Calculated properties

Within ωB97M-V//ωB97X-D3(BJ), the gas-phase dissociation SnBrI3⁻ → SnI3 + Br⁻ (remark: not checked against measurements) is found to have a dissociation energy (T = 0 K) of 2.30 eV.
An In atom (bonded to 6 O; 2.77 Å from the defect) at interstitial H (charge -1; as a hydroxyl; nearest metals In at 2.6 Å, Zn at 2.7 Å, In at 2.7 Å, In at 2.7 Å and In at 2.8 Å) in amorphous indium gallium zinc oxide with an atomic ratio of In:Ga:Zn = 2:1:2 was studied in r2SCAN (remark: not checked against measurements; a learned potential made the glass; it may ionize in a larger cell; metals trap two of the electrons, and in HSE06 such forms are almost never as stable as charge +1; includes a lasting rearrangement of the glass; without the cell's charged background, about 0.2 eV higher per unit of positive charge; with the core hole its sign may differ), where its initial-state In 1s binding energy relative to the average for indium in the defect-free film equals -0.17 eV and its initial-state chemical shift of the In 1s XPS binding energy from the same atom's defect-free value equals -0.02 eV.
Within a mean-field microkinetic model on RPBE//rev-vdW-DF2 (worse than guessing on published processes), thermal-mode ALD of CoSi, step 1 Co(CO)$_3$(NO), step 2 SiH$_2$Cl$_2$, on the CoSi(100) growth surface with both Co and Si in the terminating layer (doses: 10 Pa for 2 s then 100 Pa for 10 s, with 5 s purges) (remark: this model missed its lab check; growth from the precursor alone may be false; the model has no sink for the precursor's carbon, so any that stays limits growth; some by-products' volatility is assumed; saturation is unsure, as dense layers rebuild the surface; no growth of CoSi, with solid Si3N4 favoured; that may be false, as this functional puts deposition too far uphill; not yet steady) is found to have a net growth per cycle of cobalt at a deposition temperature of 100 °C of 0.034 atoms/nm² and a net growth per cycle of silicon at a deposition temperature of 100 °C of 0.068 atoms/nm².
Mn on Ge's site in alpha-GeTe [R3m] was studied in DD-RSH-CAM (remark: this method missed its lab check), where its single stable charge state of the dopant equals 0.00 e.
Within HSE06 on r2SCAN geometries, an O atom (bonded to 4 Zn; 3.57 Å from the defect) at an O vacancy holding one H (charge -1; as H on metal; the missing O was bonded to 1 In, 1 Ga and 2 Zn; nearest metals In at 1.7 Å, In at 2.1 Å, Zn at 2.2 Å, Ga at 2.7 Å and Zn at 3.2 Å) in amorphous indium gallium zinc oxide with an atomic ratio of In:Ga:Zn = 1:1:2 (remark: such values missed their lab check; a learned potential made the glass; metals trap two of the electrons, and in HSE06 such forms are almost never as stable as charge +1; includes a lasting rearrangement of the glass) is found to have a ¹⁷O quadrupole coupling constant (C_Q) of 5.56 MHz.
Within LDA, RP Sr$_3$Ti$_2$O$_7$ ((001) film clamped to the lattice of LaNiO3, space group Ccce, the ideal Ruddlesden-Popper cell's axes a ≤ b) (remark: the same calculation in PBEsol on the r2SCAN+rVV10 structure missed its lab check) is found to have an optical dielectric constant ε$_{opt}$ (E ∥ a) of 5.62, a clamped-ion permittivity along the b axis of 5.62 and an optical dielectric constant along the c axis of 5.23.
Within r2SCAN, oxygen vacancy (V_O) close to the interface between amorphous Al$_2$O$_3$ and amorphous InGa$_3$Zn$_2$O$_8$ (5.1 Å into the amorphous Al2O3 from interface 2, total charge 0, reaction: the O vacancy + H2 → 2 H on its cations) (remark: one path at one site in one model; the reactants have a lower arrangement; not checked against measurements) is found to have a formation energy of the initial state from the neutral site and gas-phase H$_2$ of 0.57 eV.
a freestanding HfO$_2$ membrane with (111) faces and 2 cation layers, derived from the polar oIII polymorph (Pca2_1) (c is the polar axis, 4 O per 45 Å² exchanged for F on each surface (2 F per O), faces assigned from the as-cleaved polarization) was studied in LDA on r2SCAN+rVV10 geometries (remark: not checked against measurements), where its E$_{rel}$ of the parent crystal (reference: bulk monoclinic P21/c) equals 48.6 meV per cation.
Intact adsorbed benzotriazole on adsorbate-free Mo (110) facet (adsorbate coverage of 0.89 per nm²) was studied in r2SCAN on r2SCAN+rVV10 geometries, where its surface work function in the presence of the adsorbate equals 3.73 eV.
An O atom (bonded to 3 In; 3.99 Å from the defect) at interstitial H (charge +1; as a hydroxyl; nearest metals Zn at 2.4 Å, In at 2.5 Å, Zn at 2.6 Å, In at 2.7 Å and Ga at 3.0 Å) in amorphous indium gallium zinc oxide with an atomic ratio of In:Ga:Zn = 4:2:3 was studied in r2SCAN (remark: such values missed their lab check; a learned potential made the glass), where its ¹⁷O quadrupole coupling constant (C_Q) equals 4.77 MHz and its η$_Q$ equals 0.29.
the reaction Ni(CO)* → Ni* + CO* on Ni/Si-terminated NiSi(111) precovered with 13.0 Si per nm² (in-plane cell area 1.16 nm²) was studied in harmonic transition-state theory on r2SCAN+rVV10//rev-vdW-DF2 (remark: the same calculation in rev-vdW-DF2 missed its lab check on clean surfaces' barriers; only an estimate, as no saddle converged), where its 200 °C forward rate constant, log10(k/s⁻¹) equals -4.7, its 300 °C forward rate constant, log10(k/s⁻¹) equals -1.8, its 400 °C forward rate constant, log10(k/s⁻¹) equals 0.3 and its log10 of the reverse rate constant in s⁻¹ at 300 °C, per site at unit coverages equals 8.8.
A N-for-O substitution paired with a N-for-O substitution (NO–NO) in cuprite Cu$_2$O (charge -1, D2d symmetry, local vibrational mode: the highest of 3, 2-fold degenerate) was studied in r2SCAN (remark: its lab check passed, but had no case like this; a nearby empty level may soften the modes too much), where its harmonic frequency equals 705 cm-1 and its harmonic frequency with ¹⁵N substituted for ¹⁴N at both N atoms of the defect equals 687 cm-1.